Computed values

* monoclinic hafnium oxide, F at the O position complexed with Ti at the Hf position, global-minimum configuration found for each charge state: HSE06 hybrid DFT (remark: not checked against measurements) charge-state -1 relaxation volume, Fermi level pinned to the valence band edge 2.7 Å^3, relaxation volume in charge state -1 with the Fermi level at the conduction band minimum 2.6 Å^3
* disilicon dinitride oxide [Cmc21, no. 36], Zn at the Si position, global-minimum configuration found for each charge state: HSEsol (remark: not checked against measurements) V_rel (q = 0) 8.2 Å^3
* Os2Al3 [I4/mmm], interstitial Os, in an open site, not as a dumbbell, lowest such form found: r2SCAN meta-GGA relaxation volume V_rel calculated with a supercell of 125 lattice sites 29.1 Å^3, Bader charge on the interstitial Os atom -1.50 e
* zircon (ZrSiO4), P at the Si position, global-minimum configuration found for each charge state: HSE06 hybrid DFT (remark: not checked against measurements) charge-state +1 relaxation volume, Fermi level pinned to the valence band edge -1.6 Å^3, relaxation volume in charge state +1 with the Fermi level at the conduction band minimum 2.8 Å^3, dE_f/dε_∥ ((001) biaxial strain, tension positive, charge state +1, E_F = E_VBM) -6 meV/%, ∂E_form/∂ε for [100] uniaxial loading with free lateral relaxation, tensile strain positive, charge +1, Fermi energy at the VBM -3 meV/%
* rock-salt zirconium nitride [Fm-3m, no. 225], Ta at the Zr position complexed with a missing Zr atom, at the global minimum of its migration energy profile: r2SCAN meta-GGA (remark: a rival form or path lies close; not checked against measurements) relaxation volume -6.4 Å^3
* zirconium disilicide [Cmcm, no. 63], Zr_Si antisite paired with an Si interstitial, lowest-energy configuration found: r2SCAN meta-GGA relaxation volume V_rel calculated with a supercell of 96 lattice sites 26.6 Å^3, Bader charge on the Zr antisite 0.92 e, Bader charge on the interstitial Si atom -0.46 e
* silicon, Ta interstitial defect, global-minimum configuration found for each charge state: DD-r²SCAN charge-state +2 relaxation volume, Fermi level pinned to the valence band edge 11.4 Å^3, relaxation volume in charge state +2 with the Fermi level at the conduction band minimum 6.0 Å^3, dE_f/dε_∥ ((001) biaxial strain, tension positive, charge state +2, E_F = E_VBM) -89 meV/%, ∂E_form/∂ε for [110] uniaxial loading with free lateral relaxation, tensile strain positive, charge +2, Fermi energy at the VBM -42 meV/%
* 4H-silicon carbide [P63mc, no. 186], Sb interstitial defect, at the global minimum of its migration energy profile: DFT (PBEsol) (remark: a rival form or path lies close; not checked against measurements) charge-state +3 relaxation volume, Fermi level pinned to the valence band edge 21.2 Å^3, relaxation volume in charge state +3 with the Fermi level at the conduction band minimum 21.7 Å^3